O vacancy with extra H and F, near the a-HfO₂/a-In₃GaZn₂O₈ interface, depth in a-In₃GaZn₂O₈ = 0.5 Å, relative to interface 1 by HSE06 (remark: one site in one model; one charge is only metastable; the glass itself may hold the carrier; this method missed its lab check) -> (+2/0) charge transition level above the a-In₃GaZn₂O₈ VBM 2.51 eV
oxygen vacancy (V_O) close to the interface between amorphous Al₂O₃ and amorphous In₃GaZn₂O₈, depth in a-Al₂O₃ = 0.4 Å, relative to interface 2 by TASK (remark: one site in one model; a metastable level in HSE06; includes a wider rearrangement of the stack; the same calculation in HSE06 missed its lab check) -> (+1/0) charge transition level above the a-In₃GaZn₂O₈ VBM 1.45 eV